Relaxed structures from a DFT study of a free-standing (111) film of 6 cation layers cut from polar orthorhombic (Pca21) HfO2; polar axis c, 1×2 cell, with 2 × (OH⁻ added on the positive face and H⁺ added on the negative face), doped with 2 Al for Hf and 1 O vacancy per 90 Å² cell

They can include metastable forms, forms that only their symmetry keeps from distorting, and reference structures, such as a clean host or a free molecule. Many lattices were held, and may come from another functional. Learned potentials proposed many of the starting structures, and made any amorphous part.

A film (2 Al, 4 H, 46 Hf and 97 O atoms), relaxed in r2SCAN+rVV10:
149
Lattice="7.1084 0 0 7.0753 12.638 0 0 0 32.5" pbc="T T F"
H 9.153 12.029 6.994
O 9.774 11.287 7.073
H 7.766 1.48 7.342
O 4.516 6.214 7.819
O 7.048 8.344 7.838
O 1.177 0.893 7.9
O 8.644 5.555 7.923
O 12.487 12.004 8.024
O 3.628 2.628 8.211
O 6.435 2.834 8.298
O 10.401 8.765 8.59
Hf 3.429 4.761 8.661
Hf 8.635 7.556 8.744
Hf 5.32 7.824 8.698
Hf 10.66 10.909 8.732
Hf 5.197 1.337 8.805
Al 2.223 1.731 9.035
Hf 7.179 4.511 9.036
Al 6.68 11.311 9.146
O 3.391 0.289 9.404
O 6.86 6.499 9.519
O 8.907 3.507 9.621
O 12.635 9.949 9.552
O 8.386 10.884 9.627
O 5.047 4.565 9.871
O 9.838 6.241 10.025
O 6.349 0.16 10.123
O 8.126 8.311 10.657
O 1.645 1.354 10.806
O 4.588 2.028 10.753
O 5.068 7.671 10.767
O 10.671 10.872 10.982
O 7.208 4.536 11.152
Hf 3.471 0.389 11.541
Hf 8.791 10.012 11.53
Hf 6.961 6.741 11.581
Hf 5.299 3.666 11.699
Hf 12.254 9.608 11.672
Hf 8.776 3.253 11.789
Hf 10.642 6.522 11.842
Hf 7.183 0.242 11.927
O 6.833 10.773 11.871
O 3.307 4.417 11.972
O 10.421 8.577 12.306
O 6.912 2.254 12.389
O 5.412 5.703 12.548
O 8.988 11.993 12.532
O 5.129 0.145 12.675
O 8.644 6.478 12.659
O 2.824 1.926 12.941
O 6.329 8.302 12.872
O 11.65 10.327 13.637
O 8.126 3.997 13.709
O 8.629 9.682 13.691
O 5.109 3.369 13.782
O 7.207 0.258 14.102
O 10.72 6.585 14.068
Hf 10.492 8.745 14.434
Hf 6.968 2.43 14.521
Hf 8.865 5.659 14.595
Hf 12.394 11.958 14.587
Hf 5.175 5.304 14.696
Hf 8.735 11.589 14.673
O 3.336 0.091 14.848
Hf 3.546 2.2 14.807
O 6.866 6.427 14.815
Hf 7.072 8.532 14.757
O 3.321 4.252 15.308
O 6.863 10.566 15.287
O 8.934 7.709 15.446
O 5.404 1.37 15.472
O 1.552 2.139 15.605
O 5.075 8.457 15.559
O 9.89 10.263 15.833
O 6.346 3.97 15.869
O 4.559 6.001 16.625
O 8.118 12.3 16.624
O 8.643 5.379 16.683
O 12.186 11.683 16.685
O 3.617 2.253 17.027
O 7.146 8.577 16.997
Hf 3.393 4.419 17.433
Hf 6.936 10.733 17.418
Hf 1.75 1.332 17.536
Hf 5.284 7.671 17.516
Hf 5.185 0.967 17.612
Hf 8.716 7.3 17.598
Hf 7.079 4.207 17.735
Hf 10.61 10.519 17.715
O 6.872 2.094 17.757
O 10.407 8.415 17.752
O 6.854 6.255 18.228
O 10.398 12.564 18.236
O 8.933 3.386 18.406
O 12.469 9.706 18.396
O 5.083 4.126 18.527
O 8.623 10.432 18.516
O 9.897 5.971 18.777
O 13.451 12.284 18.776
O 1.559 1.074 19.643
O 4.588 1.648 19.562
O 5.092 7.395 19.631
O 8.119 7.973 19.552
O 10.68 10.575 19.945
O 7.143 4.259 19.952
Hf 3.395 0.1 20.346
Hf 6.929 6.425 20.339
Hf 5.291 3.315 20.473
Hf 8.829 9.633 20.469
Hf 8.704 2.998 20.601
Hf 3.514 6.227 20.637
Hf 12.24 9.317 20.593
Hf 7.054 12.544 20.642
O 3.302 4.097 20.692
O 6.841 10.414 20.688
O 6.851 1.92 21.188
O 10.387 8.239 21.184
O 5.356 5.394 21.318
O 8.895 11.709 21.319
O 8.635 6.071 21.422
O 12.177 12.384 21.424
O 2.841 1.645 21.74
O 6.375 7.964 21.735
O 8.068 3.672 22.516
O 11.605 9.99 22.513
O 5.092 3.108 22.556
O 8.628 9.425 22.554
O 3.59 6.297 22.884
O 7.129 12.614 22.888
Hf 8.796 5.421 23.34
Hf 12.334 11.736 23.343
Hf 6.929 2.066 23.388
Hf 5.073 4.936 23.396
Hf 10.467 8.384 23.384
Hf 8.611 11.251 23.397
Hf 3.362 1.94 23.635
Hf 6.898 8.257 23.631
O 6.787 5.999 23.697
O 10.325 12.316 23.698
O 3.221 4.085 24.104
O 6.758 10.402 24.104
O 5.221 1.076 24.156
O 8.758 7.396 24.155
O 1.517 1.746 24.385
O 5.054 8.064 24.382
O 6.175 3.6 24.741
O 9.713 9.917 24.74
H 6.674 3.892 25.506
H 10.212 10.208 25.506

A film (2 Al, 4 H, 46 Hf and 97 O atoms), relaxed in r2SCAN+rVV10:
149
Lattice="7.1084 0 0 7.0753 12.638 0 0 0 33" pbc="T T F"
H 9.277 10.633 6.987
O 9.81 11.21 7.536
H 1.469 0.258 7.902
O 4.517 6.237 8.328
O 7.065 8.369 8.338
O 8.657 5.584 8.43
O 1.023 0.839 8.536
O 12.476 12.002 8.517
O 3.601 2.616 8.697
O 6.392 2.906 8.859
O 10.409 8.787 9.1
Hf 3.431 4.77 9.167
Hf 5.331 7.842 9.204
Hf 10.722 10.937 9.25
Hf 5.216 1.368 9.289
Hf 8.647 7.574 9.268
Al 2.182 1.725 9.527
Hf 7.191 4.546 9.551
Al 6.698 11.357 9.649
O 3.402 0.297 9.89
O 6.862 6.529 10.027
O 12.634 9.982 10.048
O 8.908 3.517 10.124
O 8.382 10.889 10.139
O 5.017 4.625 10.408
O 9.826 6.254 10.536
O 6.305 0.169 10.646
O 4.578 2.056 11.242
O 8.126 8.327 11.173
O 1.64 1.363 11.309
O 5.069 7.695 11.27
O 10.677 10.882 11.48
O 7.207 4.557 11.661
Hf 3.478 0.41 12.032
Hf 8.793 10.031 12.035
Hf 6.96 6.758 12.095
Hf 5.293 3.682 12.204
Hf 12.258 9.625 12.185
Hf 8.775 3.266 12.293
Hf 10.644 6.534 12.348
Hf 7.182 0.257 12.432
O 6.834 10.789 12.384
O 3.3 4.435 12.494
O 10.424 8.591 12.813
O 6.911 2.269 12.891
O 8.996 12.01 13.033
O 5.412 5.721 13.061
O 5.123 0.166 13.184
O 8.644 6.497 13.168
O 2.828 1.941 13.44
O 6.327 8.318 13.382
O 11.648 10.344 14.141
O 8.125 4.011 14.215
O 8.629 9.697 14.198
O 5.11 3.386 14.287
O 7.207 0.273 14.602
O 10.719 6.601 14.575
Hf 10.491 8.76 14.941
Hf 6.967 2.447 15.026
Hf 8.865 5.674 15.101
Hf 12.393 11.976 15.093
Hf 5.175 5.321 15.204
Hf 8.736 11.605 15.177
Hf 3.545 2.216 15.311
O 6.866 6.443 15.322
Hf 7.074 8.549 15.267
O 3.334 0.108 15.357
O 3.321 4.267 15.815
O 6.862 10.583 15.792
O 5.404 1.387 15.977
O 8.935 7.725 15.954
O 1.551 2.154 16.109
O 5.074 8.475 16.067
O 9.89 10.28 16.339
O 6.346 3.986 16.375
O 4.559 6.017 17.133
O 8.117 12.317 17.129
O 8.643 5.395 17.19
O 12.185 11.7 17.191
O 3.616 2.269 17.533
O 7.145 8.594 17.504
Hf 3.393 4.435 17.939
Hf 6.935 10.751 17.924
Hf 1.749 1.349 18.042
Hf 5.283 7.688 18.024
Hf 5.184 0.984 18.118
Hf 8.716 7.316 18.106
Hf 7.078 4.224 18.242
Hf 10.609 10.536 18.221
O 6.871 2.11 18.264
O 10.407 8.432 18.26
O 6.854 6.271 18.736
O 10.397 12.581 18.744
O 8.932 3.403 18.912
O 12.468 9.724 18.903
O 5.083 4.142 19.033
O 8.622 10.449 19.022
O 9.896 5.987 19.284
O 13.451 12.302 19.282
O 1.558 1.091 20.149
O 4.588 1.665 20.069
O 5.091 7.413 20.139
O 8.119 7.99 20.06
O 7.142 4.276 20.46
O 10.679 10.592 20.453
Hf 6.928 6.443 20.847
Hf 3.393 0.118 20.853
Hf 5.29 3.332 20.98
Hf 8.828 9.65 20.976
Hf 8.703 3.015 21.108
Hf 3.513 6.245 21.145
Hf 12.239 9.335 21.1
Hf 7.052 12.561 21.149
O 3.302 4.114 21.198
O 6.84 10.432 21.195
O 6.85 1.937 21.696
O 10.386 8.257 21.692
O 5.355 5.412 21.825
O 8.893 11.727 21.826
O 8.635 6.087 21.929
O 12.176 12.401 21.931
O 2.841 1.663 22.247
O 6.375 7.983 22.242
O 8.068 3.688 23.024
O 11.606 10.007 23.021
O 5.091 3.125 23.063
O 8.627 9.443 23.061
O 3.588 6.314 23.391
O 7.127 12.631 23.394
Hf 8.795 5.438 23.847
Hf 12.333 11.754 23.85
Hf 6.928 2.083 23.895
Hf 5.072 4.953 23.904
Hf 10.465 8.402 23.892
Hf 8.61 11.269 23.905
Hf 3.361 1.957 24.142
Hf 6.897 8.275 24.138
O 6.786 6.017 24.2
O 10.324 12.334 24.201
O 3.22 4.102 24.613
O 6.757 10.419 24.614
O 5.219 1.094 24.664
O 8.757 7.414 24.664
O 1.516 1.762 24.89
O 5.053 8.08 24.888
O 6.175 3.618 25.248
O 9.713 9.935 25.248
H 6.675 3.911 26.013
H 10.213 10.227 26.013

A film (2 Al, 4 H, 46 Hf and 97 O atoms), relaxed in r2SCAN+rVV10:
149
Lattice="7.1084 0 0 7.0753 12.638 0 0 0 33.3" pbc="T T F"
H 10.21 11.405 6.994
O 9.792 11.314 7.852
H 1.473 0.2 8.239
O 4.515 6.23 8.613
O 7.043 8.368 8.633
O 8.65 5.588 8.717
O 1.018 0.809 8.845
O 12.468 12.005 8.793
O 3.594 2.608 8.99
O 6.391 2.901 9.152
O 10.411 8.788 9.385
Hf 3.424 4.771 9.458
Hf 8.634 7.583 9.547
Hf 5.317 7.837 9.494
Hf 5.211 1.366 9.585
Hf 10.717 10.93 9.557
Al 2.176 1.716 9.821
Hf 7.186 4.547 9.839
Al 6.71 11.365 9.913
O 3.407 0.299 10.207
O 6.859 6.529 10.318
O 12.625 10.002 10.334
O 8.902 3.518 10.412
O 8.399 10.882 10.405
O 5.015 4.625 10.694
O 9.827 6.263 10.82
O 6.309 0.163 10.93
O 4.584 2.059 11.54
O 8.124 8.332 11.458
O 1.635 1.369 11.605
O 5.069 7.704 11.561
O 10.673 10.886 11.784
O 7.205 4.561 11.95
Hf 3.475 0.418 12.333
Hf 8.792 10.033 12.326
Hf 6.959 6.764 12.383
Hf 5.292 3.688 12.494
Hf 12.259 9.633 12.474
Hf 8.772 3.273 12.582
Hf 10.641 6.541 12.634
Hf 7.177 0.263 12.72
O 6.839 10.792 12.667
O 3.297 4.441 12.779
O 10.422 8.597 13.103
O 6.909 2.275 13.184
O 5.409 5.728 13.348
O 8.989 12.015 13.324
O 5.126 0.168 13.474
O 8.643 6.502 13.455
O 2.826 1.951 13.733
O 6.328 8.325 13.671
O 11.652 10.348 14.432
O 8.124 4.018 14.505
O 8.629 9.703 14.488
O 5.108 3.393 14.577
O 7.205 0.279 14.894
O 10.717 6.607 14.864
Hf 10.491 8.765 15.23
Hf 6.966 2.453 15.316
Hf 8.863 5.68 15.391
Hf 12.393 11.981 15.385
Hf 5.173 5.328 15.493
Hf 8.734 11.611 15.467
O 3.334 0.114 15.644
Hf 3.544 2.223 15.603
O 6.865 6.449 15.61
Hf 7.072 8.555 15.555
O 3.32 4.274 16.106
O 6.862 10.589 16.083
O 8.933 7.732 16.244
O 5.403 1.394 16.268
O 1.55 2.16 16.399
O 5.074 8.479 16.356
O 9.891 10.287 16.628
O 6.345 3.993 16.665
O 4.558 6.024 17.422
O 8.117 12.323 17.419
O 8.642 5.402 17.48
O 12.184 11.707 17.482
O 3.615 2.275 17.824
O 7.144 8.6 17.794
Hf 3.391 4.442 18.23
Hf 6.934 10.757 18.215
Hf 1.748 1.355 18.332
Hf 5.282 7.694 18.314
Hf 5.183 0.991 18.409
Hf 8.714 7.323 18.395
Hf 7.077 4.231 18.532
O 10.405 8.439 18.549
Hf 10.608 10.543 18.512
O 6.87 2.117 18.554
O 6.852 6.278 19.026
O 10.396 12.587 19.035
O 8.93 3.41 19.202
O 12.467 9.73 19.193
O 5.081 4.148 19.323
O 8.621 10.455 19.312
O 9.896 5.995 19.574
O 13.45 12.308 19.573
O 8.118 7.996 20.35
O 1.557 1.098 20.44
O 4.587 1.671 20.36
O 5.09 7.419 20.429
O 10.677 10.599 20.743
O 7.14 4.282 20.751
Hf 3.392 0.124 21.144
Hf 6.926 6.449 21.137
Hf 5.289 3.338 21.271
Hf 8.827 9.656 21.266
Hf 8.701 3.022 21.398
Hf 3.512 6.251 21.435
Hf 12.237 9.341 21.391
Hf 7.051 12.568 21.44
O 3.3 4.12 21.488
O 6.838 10.438 21.485
O 6.848 1.943 21.986
O 10.384 8.263 21.982
O 5.353 5.418 22.115
O 8.891 11.733 22.116
O 8.633 6.094 22.22
O 12.174 12.408 22.222
O 2.839 1.67 22.537
O 6.373 7.989 22.532
O 8.066 3.695 23.314
O 11.603 10.014 23.311
O 5.09 3.131 23.353
O 8.626 9.448 23.351
O 0.05 0 23.686
O 3.586 6.321 23.682
Hf 8.793 5.445 24.138
Hf 12.331 11.76 24.141
Hf 6.925 2.09 24.186
Hf 5.07 4.96 24.193
Hf 10.463 8.408 24.182
Hf 8.608 11.275 24.194
Hf 3.358 1.963 24.433
Hf 6.895 8.281 24.429
O 6.783 6.024 24.491
O 10.321 12.341 24.492
O 3.218 4.109 24.901
O 6.755 10.425 24.902
O 5.217 1.1 24.957
O 8.755 7.42 24.956
O 1.514 1.769 25.182
O 5.051 8.087 25.179
O 6.173 3.625 25.537
O 9.711 9.942 25.537
H 6.668 3.915 26.306
H 10.206 10.23 26.306
